Calculated properties

At the PBE+D3(BJ) level, trigonal InGa$_{3}$S$_{4}$ (P3m1) (on the lattice of InGa3Se4) (remark: doubtful) shows a hole mass (harmonic mean over directions) of 0.566 m_e.